HSE06 on r²SCAN+rVV10 geometries run on free-standing (101) slab of polar orthorhombic (Pca21) HfO2 with 7 cation layers, polar c axis, bare surfaces (remark: not checked against measurements; includes the effect of the field from its faces' net charge; it may have no barrier to the lower form; only metastable) finished: surface excess energy per unit area relative to the parent crystal, averaged over both sides = 1.895 J/m^2, E_rel (reference: bulk monoclinic P21/c) = 687.5 meV per cation